Computed values

Q: What does DFT-r2SCAN give for Sr2AuSb [P4/mmm]?
A: The average volume per atom is 31 A^3/atom.

Task: estimate the AFQMC result for ordered Rb$_{0.5}$K$_{0.5}$Cl [Fm-3m].
Answer: average volume per atom 28 A^3/atom

Q: What does GAM give for Al$_2$NP [P3m1] (biaxially strained by -0.8% in the (11-20) plane)?
A: The average volume per atom is 15 A^3/atom.

Task: estimate the SOGGA11 result for VW [Pm-3m].
Answer: average volume per atom 15 A^3/atom

Task: estimate the DFT-HSE06 result for Hf$_3$TaC$_2$N$_2$ [P4/mmm].
Answer: average volume per atom 12 A^3/atom

Task: estimate the SevenNet-l3i5 (machine-learned potential) result for ordered Zn$_{0.5}$Hg$_{0.5}$Te [P3m1] (biaxially strained by -1.5% in the (11-20) plane).
Answer: average volume per atom 33 A^3/atom

Task: estimate the BEEF-vdW result for Fe3Ga2Al [P4/mmm].
Answer: average volume per atom 12 A^3/atom

Task: estimate the optB88-vdW result for BaAu$_2$Si [Pmmn].
Answer: average volume per atom 25 A^3/atom